Simulation summary

| crystal | symmetry | case | functional | remark | ΔEB(In 3d) relative to the same site in the perfect lattice [eV] | In 3d BE shift referenced to the mean over In sites in the pristine host [eV] | initial-state In 3d binding-energy shift with respect to the corresponding site in the pristine crystal [eV] | final-state term of the In 3d CLS (referenced to the equivalent site in the defect-free bulk) [eV] |
|---|---|---|---|---|---|---|---|---|
| InGaZnO4 | P2/m | N on O's site next to a vacancy of In, Ga and Zn ordered in rows, charge +2, on the In site with 6 O at 2.15 to 2.21 Å and the O site with 1 Ga at 1.94 Å and 3 In at 2.21 to 2.23 Å, atom: In with 6 O at 2.10 to 2.45 Å, 2.3 Å from the defect | r²SCAN ΔSCF | such values missed their lab check, which had only other elements | 1.20 | 1.17 | 1.27 | -0.07 |